Calculations on FeSe (iron selenide) (P4/nmm) (-1.5% (001) biaxial strain, out-of-plane dimension fixed) with DFT (LDA) (remark: doubtful) yield a DOS within ~0.2 eV of E_F of 0.782 states/eV per atom and an average Fermi velocity of 2.497 10⁵ m/s.
With WC, we obtain for Pt2GaSb (platinum gallium antimonide) (Pmn2_1) ((001) plane strained biaxially by +1.2%) a DOS within ~0.2 eV of E_F of 0.273 states/eV per atom, a strain energy of 2.710 meV per atom and a direction-averaged in-plane stress σ_ip (positive for tension) of 2.006 GPa.
With DFT-PBEsol, we obtain for La2TiNiS6 (Fm-3m) a DOS within ~0.2 eV of E_F of 0.314 states/eV per atom.
With DFT-PBEsol, we obtain for HfMoC (P3m1) a DOS within ~0.2 eV of E_F of 0.674 states/eV per atom, an average Fermi velocity of 2.195 10⁵ m/s, a free-carrier plasma energy averaged over all directions of 2.455 eV, an in-plane Drude plasma frequency of 2.550 eV, a Drude plasma energy ħω_p along the c axis of 2.253 eV and a ⟨ρλ⟩ (orientational average) of 18.38 10⁻¹⁶ Ω m².
With DFT-PBE, we obtain for the Ti-Ta-Al compound TiTaAl2 (Pmmm) a DOS within ~0.2 eV of E_F of 0.650 states/eV per atom, an average Fermi velocity of 4.087 10⁵ m/s, a Voigt–Reuss–Hill shear modulus of 69.11 GPa, a Young's modulus (Voigt–Reuss–Hill average) of 177.5 GPa, a Poisson's ratio (Voigt–Reuss–Hill average) of 0.284 and a longitudinal wave velocity of the polycrystalline aggregate of 5.681 km s⁻¹.
Calculations on MnTe (P63/mmc) with DFT-PBEsol (remark: not the ground state; doubtful) yield a DOS within ~0.2 eV of E_F of 1.153 states/eV per atom, an average Fermi velocity of 2.957 10⁵ m/s, a spin polarization P close to the Fermi level of -46.39 % and a largest local magnetic moment (spin contribution) of 3.148 Bohr magnetons. In the lab, MnTe (NiAs type, P63/mmc) shows an ordered moment of 5 μB (for Mn).
Calculations on VSnS4 (P2/m) (+1.6% uniaxial strain along [001], other dimensions held) with DFT-r2SCAN yield a DOS within ~0.2 eV of E_F of 0.472 states/eV per atom, a spin polarization P close to the Fermi level of 71.27 % and a largest local magnetic moment (spin contribution) of 1.199 Bohr magnetons.
Calculations on the In-Al-Bi compound In2AlBi3 (P3m1) with DFT-PBEsol (remark: doubtful) yield a DOS within ~0.2 eV of E_F of 0.063 states/eV per atom.